{"compound": "orthorhombic C₁₀H₈Cl₂MnN₂", "space_group": "Pban", "method": "r²SCAN+rVV10", "energy above the convex hull [meV per atom]": 186, "cohesive energy E_c [eV per atom]": 5.07, "density ρ [g/cm3]": 1.88}
{"compound": "triclinic C₁₁H₁₄Cl₂F₄N₂OOs", "space_group": "P1̄", "method": "r²SCAN+rVV10", "total magnetic moment per atom [μ_B/atom]": 0.06}
{"compound": "Pb2PuO5", "space_group": "C2/m", "method": "r²SCAN+U", "largest spin magnetic moment in an atom-centered sphere [μB]": 1.88}
{"compound": "tetragonal IrNiMg₄", "space_group": "P4/mmm", "method": "r2SCAN", "DOS at E_F with SOC [per eV per atom]": 0.36, "cohesive energy E_c including the spin-orbit interaction [eV per atom]": 3.16}